Calculated properties

Calculations on Zn2AgAuPd2 (P-6m2, #187) with SevenNet-l3i5 (machine-learned potential) yield a formation energy per atom of -0.3 eV/atom.
Calculations on VCs2Ge3O9 (P63/m, #176) with PBE+U yield a formation energy per atom of -2.2 eV/atom.
Calculations on GaInNSb (Pmm2, #25) with optB88-vdW (remark: doubtful: it includes the strain energy of another functional's geometry) yield a formation energy per atom of 0.1 eV/atom.
Calculations on zirconium monosilicide (Cmmm, #65) with optB88-vdW yield a formation energy per atom of -0.5 eV/atom. In the lab, ZrSi (phase not stated) shows a formation enthalpy of -154.81 kJ/mol, or -0.80224 eV/atom (298 K).
Calculations on Ag2Cs3Cl5 (P4/mmm, #123) with DFT (LDA) (remark: doubtful: it includes the strain energy of another functional's geometry) yield a formation energy per atom of -1.3 eV/atom.
Calculations on Al16Mn7Dy6 (I4/mmm, #139) with DFT (PBE) yield a formation energy per atom of -0.3 eV/atom.
With DFT (r2SCAN), we obtain for C7Sn (P3m1, #156) a formation energy per atom of 0.9 eV/atom.
With DFT (PBEsol), we obtain for SnRh2Li (Fm-3m, #225) a formation energy per atom of -0.6 eV/atom.
Calculations on lanthanum yttriate (P3m1, #156) with DFT (r2SCAN) yield a formation energy per atom of -3.7 eV/atom.
With DFT (PBE), we obtain for Cd2SSe (P-4m2, #115) a formation energy per atom of -0.6 eV/atom.
Calculations on Hf5WN6 (P4/mmm) with DFT (PBEsol) yield a formation energy per atom of -1.6 eV/atom.
Calculations on B4N3P (P-6m2, #187) with SevenNet-l3i5+D3(BJ) (machine-learned potential) (remark: doubtful: it relaxed to a cell whose proportions differ from the given one's by over 8%) yield a formation energy per atom of -0.3 eV/atom.
Calculations on GaScO3 (R3c, #161) with DFT (PBE) yield a formation energy per atom of -2.6 eV/atom.
Calculations on AlB5N4P2 (Cm) with PET-OMAD-S (machine-learned potential) yield a formation energy per atom of -0.6 eV/atom.
Calculations on Mo3WTe8 (Pmm2, #25) with rSCAN (remark: doubtful: it includes the strain energy of another functional's geometry) yield a formation energy per atom of -0.3 eV/atom.
Calculations on HgZr2N2 (P4mm, #99) with PET-OMAD-S (machine-learned potential) yield a formation energy per atom of -0.9 eV/atom.